Calculated properties

Formula, System, Functional, Remark, Result
"methylated amorphous SiO2 (a model of SiOCH), with 2.8 Si-CH3 and 1.4 OH per nm²", "reaction OH* + EtOH → OEt* + H2O (EtOH = ethanol), 1.45 nm² cell, gas at 10 Pa", transition-state theory on ωB97M-V//r2SCAN+rVV10, r2SCAN+rVV10 missed its lab check on sticking probabilities; one patch of a glass that a learned potential made; the slab may have a lower form; with estimated vibrations, activation energy for reaction out of the adsorbed state from the Arrhenius equation at 250 °C 1.24 eV; log10 of the forward rate constant from the adsorbed state (s⁻¹) at 250 °C -0.3; log10 of the reverse rate constant in s⁻¹ at 250 °C 3.0; lg of the reactive collision probability at the surface at 250 °C -10.4
"amorphous Si3N4, surface groups: 4.3 NH2/nm² + 4.3 NH/nm²", "reaction Mo(CO)6 → Mo(CO)5* + CO, cell footprint 1.16 nm², gas pressure set to 10 Pa", transition-state theory on HSE06-D3(BJ)//r2SCAN+rVV10, r2SCAN+rVV10 missed its lab check on sticking probabilities; its edge-sharing tetrahedra may be unusually reactive; one patch of a glass that a learned potential made; the slab has a lower form, activation energy for reaction out of the adsorbed state from the Arrhenius equation at 250 °C 1.15 eV; log10 of the forward rate constant from the adsorbed state (s⁻¹) at 250 °C 1.6; log10 of the reverse rate constant in s⁻¹ at 250 °C 2.0; lg of the reactive collision probability at the surface at 250 °C -9.8
amorphous TiO2 film surface with an areal OH density of 4.1/nm², "reaction O-H* + Si(nPr)(OMe)3 → O-Si(nPr)(OMe)2* + MeOH (Si(nPr)(OMe)3 = trimethoxy(propyl)silane), cell footprint 1.46 nm², gas pressure set to 10 Pa", transition-state theory on rev-vdW-DF2//r2SCAN+rVV10, this method missed its lab check on sticking probabilities; one patch of a glass that a learned potential made; the saddle covers only part of the step; the saddle may be that of another motion; with estimated vibrations, activation energy for reaction out of the adsorbed state from the Arrhenius equation at 250 °C 0.64 eV; log10 of the forward rate constant from the adsorbed state (s⁻¹) at 250 °C 4.6; log10 of the reverse rate constant in s⁻¹ at 250 °C 12.4; lg of the reactive collision probability at the surface at 250 °C -5.6
clean TiN(100) surface, "reaction [C2H2N3]* + MoO2Cl2 → Cl* + [C2H2N3]MoO2Cl* at a full inhibitor layer of 1,2,4-triazole (bound by triazole → C2H2N3* + ½ H2; 5.6 per nm²), less one molecule per cell,, cell footprint 1.78 nm², gas pressure set to 10 Pa", transition-state theory on optB88-vdW//r2SCAN+rVV10, not checked against measurements; with estimated vibrations, "activation energy for reaction out of the adsorbed state from the Arrhenius equation at 400 °C 1.17 eV; log10 of the forward rate constant from the adsorbed state (s⁻¹) at 400 °C 4.5; log10(r_fwd / s⁻¹) per site at 400 °C, reverse reaction neglected 1.2"
clean Ru(0001), "reaction SiH3(NiPr2) → SiH2(NiPr2)* + H* (SiH3(NiPr2) = (diisopropylamino)silane) at a full inhibitor layer of butanethiol (bound by BuSH → C4H9S* + ½ H2; 5.7 per nm²), less one molecule per cell,, cell footprint 1.57 nm², gas pressure set to 10 Pa", transition-state theory on optB88-vdW//r2SCAN+rVV10, "not checked against measurements; from a constrained structure, not a true saddle; the top may be a constrained point on the way into the layer; with estimated vibrations", activation energy for reaction out of the adsorbed state from the Arrhenius equation at 250 °C 0.88 eV; log10 of the forward rate constant from the adsorbed state (s⁻¹) at 250 °C 3.5; lg of the reactive collision probability at the surface at 250 °C -7.9
amorphous HfO2 with 6.7 OH per nm², "reaction O-H* + HfCp(NMe2)3 → O-Hf(C5H5)(NMe2)2* + HNMe2 (HfCp(NMe2)3 = (cyclopentadienyl)tris(dimethylamido)hafnium) at a full inhibitor layer of ethanol (bound by EtOH + OH* → C2H5O* + H2O; 5.9 per nm²), less one molecule per cell,, 1.19 nm² cell, gas at 10 Pa", transition-state theory on r2SCAN+rVV10, not checked against measurements; one patch of a glass that a learned potential made; with estimated vibrations, activation energy for reaction out of the adsorbed state from the Arrhenius equation at 250 °C 2.09 eV; log10 of the frequency factor for reaction of the adsorbed molecule in s⁻¹ at 250 °C 8.1; log10 of the forward rate constant from the adsorbed state (s⁻¹) at 250 °C -12.1; lg of the reactive collision probability at the surface at 250 °C -25.2
amorphous Al2O3 with 7.2 OH per nm², "reaction [C2H3O2]* + Mo(CO)6 → [C2H3O2]Mo(CO)5* + CO at a full inhibitor layer of acetic acid (bound by AcOH + OH* → C2H3O2* + H2O; 5.4 per nm²), 1.11 nm² cell, gas at 10 Pa", transition-state theory on optB88-vdW//r2SCAN+rVV10, not checked against measurements; one patch of a glass that a learned potential made; the reference layer relaxed to a lower form; the slab has a lower form; with estimated vibrations, activation energy for reaction out of the adsorbed state from the Arrhenius equation at 250 °C 1.25 eV; log10 of the forward rate constant from the adsorbed state (s⁻¹) at 250 °C 1.0; log10 of the reverse rate constant in s⁻¹ at 250 °C 7.2; lg of the reactive collision probability at the surface at 250 °C -9.8
a-WO3 with 4.1 OH/nm² (W native oxide model), "reaction RuO4 → RuO4 (which only trades O with the surface, and is left with no bond to it), cell footprint 1.46 nm², gas pressure set to 10 Pa", transition-state theory on optB88-vdW//r2SCAN+rVV10, r2SCAN+rVV10 missed its lab check on sticking probabilities; one patch of a glass that a learned potential made; the saddle covers only part of the step; the saddle may be that of another motion, "activation energy for reaction out of the adsorbed state from the Arrhenius equation at 250 °C 1.15 eV; log10 of the forward rate constant from the adsorbed state (s⁻¹) at 250 °C 0.5; log10(r_fwd / s⁻¹) per site at 250 °C, reverse reaction neglected -5.4"
bare C54-TiSi2(001), "reaction Ru(dmbd)(CO)3 → Ru(dmbd)(CO)2* + CO* (Ru(dmbd)(CO)3 = tricarbonyl(2,3-dimethylbutadiene)ruthenium), 1.57 nm² cell, gas at 10 Pa", transition-state theory on r2SCAN+rVV10, this method missed its lab check on sticking probabilities; other bonds change too; the slab has a lower form, "activation energy for reaction out of the adsorbed state from the Arrhenius equation at 250 °C 0.53 eV; log10 of the frequency factor for reaction of the adsorbed molecule in s⁻¹ at 250 °C 12.4; log10 of the forward rate constant from the adsorbed state (s⁻¹) at 250 °C 7.3; log10 of the reverse rate constant in s⁻¹ at 250 °C 7.5; log10(r_fwd / s⁻¹) per site at 250 °C, reverse reaction neglected 4.1"
clean W(110), "reaction HfCp(NMe2)3 → C11H22HfN3* + H* (by C-H scission; HfCp(NMe2)3 = (cyclopentadienyl)tris(dimethylamido)hafnium) at a full inhibitor layer of ethanol (bound by EtOH → C2H5O* + ½ H2; 6.7 per nm²), cell footprint 1.48 nm², gas pressure set to 10 Pa", transition-state theory on rev-vdW-DF2//r2SCAN+rVV10, not checked against measurements; an unconfirmed saddle; with estimated vibrations, activation energy for reaction out of the adsorbed state from the Arrhenius equation at 250 °C 2.38 eV; log10 of the forward rate constant from the adsorbed state (s⁻¹) at 250 °C -14.8; lg of the reactive collision probability at the surface at 250 °C -28.6
clean Cu(111), "reaction C6H6 → C6H5* + H* (by C-H scission), cell footprint 0.88 nm², gas pressure set to 10 Pa", transition-state theory on optB88-vdW//r2SCAN+rVV10, r2SCAN+rVV10 missed its lab check on sticking probabilities, activation energy for reaction out of the adsorbed state from the Arrhenius equation at 250 °C 1.64 eV; log10 of the forward rate constant from the adsorbed state (s⁻¹) at 250 °C -3.2; log10 of the reverse rate constant in s⁻¹ at 250 °C 7.0; lg of the reactive collision probability at the surface at 250 °C -12.9
"Cl/Si0.5Ge0.5(100)-(2×1) (two Cl per dimer, one on each atom)", "reaction BCl3 → BCl2* + Cl* (with further changes of bonds, opening one of the surface's Si-Ge bonds), cell footprint 1.22 nm², gas pressure set to 10 Pa", transition-state theory on optB88-vdW//r2SCAN+rVV10, r2SCAN+rVV10 missed its lab check on sticking probabilities; one random arrangement of the alloy, "activation energy for reaction out of the adsorbed state from the Arrhenius equation at 250 °C 1.67 eV; log10 of the forward rate constant from the adsorbed state (s⁻¹) at 250 °C -4.6; log10(r_fwd / s⁻¹) per site at 250 °C, reverse reaction neglected -13.4"
"hydroxylated m-ZrO2(-111), bridging OH coverage 4.5 nm⁻²", "reaction O-H* + MoO2Cl2 → O-MoO2Cl* + HCl, cell footprint 1.33 nm², gas pressure set to 10 Pa", transition-state theory on optB88-vdW//r2SCAN+rVV10, r2SCAN+rVV10 missed its lab check on sticking probabilities; a higher saddle may lie on the way; includes a rearrangement of the surface; the saddle covers only part of the step, activation energy for reaction out of the adsorbed state from the Arrhenius equation at 250 °C 0.52 eV; log10 of the forward rate constant from the adsorbed state (s⁻¹) at 250 °C 7.3
"model native oxide of Cu: Cu2O(100), bridging OH coverage 5.6 per nm²", "reaction Ru(EtCp)2 → C14H17Ru* + H* (by C-H scission, and then H2O leaves to the gas; Ru(EtCp)2 = bis(ethylcyclopentadienyl)ruthenium) at a full inhibitor layer of acetic acid (bound by AcOH + OH* → C2H3O2* + H2O; 5.6 per nm²), less one molecule per cell,, cell footprint 1.43 nm², gas pressure set to 10 Pa", transition-state theory on rev-vdW-DF2//r2SCAN+rVV10, not checked against measurements; with estimated vibrations, activation energy for reaction out of the adsorbed state from the Arrhenius equation at 250 °C 1.83 eV; log10 of the forward rate constant from the adsorbed state (s⁻¹) at 250 °C -4.8; log10 of the reverse rate constant in s⁻¹ at 250 °C 8.1; Arrhenius activation energy for desorption of the gaseous product at 250 °C 0.83 eV; log10 of the desorption rate constant of the gaseous product in s⁻¹ at 250 °C 8.5; lg of the reactive collision probability at the surface at 250 °C -18.4
"a-Ta2O5 with chemisorbed Ru(CO)3(tmm·H) (OH: 4.7 nm⁻², bound through O, formed from Ru(tmm)(CO)3 + O-H*)", "reaction Ru(CO)3(tmm·H)* + H2 → RuH(CO)3(tmm·H)* + H* (with that H on an atom that held the fragment, and then RuC7H8O3 leaves to the gas), cell footprint 1.27 nm², gas pressure set to 10 Pa", transition-state theory on r2SCAN+rVV10, not checked against measurements; one patch of a glass that a learned potential made; the slab has a lower form, activation energy for reaction out of the adsorbed state from the Arrhenius equation at 250 °C 1.11 eV; log10 of the frequency factor for reaction of the adsorbed molecule in s⁻¹ at 250 °C 11.3; log10 of the forward rate constant from the adsorbed state (s⁻¹) at 250 °C 0.6; log10 of the reverse rate constant in s⁻¹ at 250 °C -0.7; Arrhenius activation energy for desorption of the gaseous product at 250 °C 0.99 eV; log10 of the pre-exponential of the product desorption step in s⁻¹ at 250 °C 19.2
clean Pt(111), "reaction HfCl4 → HfCl3* + Cl* at a full inhibitor layer of ethanol (bound by EtOH → C2H5O* + ½ H2; 4.2 per nm²), less one molecule per cell,, cell footprint 1.67 nm², gas pressure set to 10 Pa", transition-state theory on r2SCAN+rVV10, "not checked against measurements; a lower path may exist; from a constrained structure, not a true saddle; the inhibitors move aside, over an unknown barrier; with estimated vibrations", "activation energy for reaction out of the adsorbed state from the Arrhenius equation at 250 °C 0.60 eV; log10 of the frequency factor for reaction of the adsorbed molecule in s⁻¹ at 250 °C 13.1; log10 of the forward rate constant from the adsorbed state (s⁻¹) at 250 °C 7.4; log10 of the reverse rate constant in s⁻¹ at 250 °C 11.8; log10(r_fwd / s⁻¹) per site at 250 °C, reverse reaction neglected 4.1"
clean Mo(110), "reaction C6H5* + H2 → C6H6 + H* at a full inhibitor layer of benzenethiol (bound by PhSH → C6H5* + S* + ½ H2; 2.0 per nm²), cell footprint 1.54 nm², gas pressure set to 10 Pa", transition-state theory on rev-vdW-DF2//r2SCAN+rVV10, r2SCAN+rVV10 missed its lab check on layers' densities and losses; a lower path may exist; the saddle may be that of another motion, activation energy for reaction out of the adsorbed state from the Arrhenius equation at 250 °C 0.28 eV; log10 of the forward rate constant from the adsorbed state (s⁻¹) at 250 °C 8.4; log10 of the reverse rate constant in s⁻¹ at 250 °C -3.1; lg of the reactive collision probability at the surface at 250 °C -5.2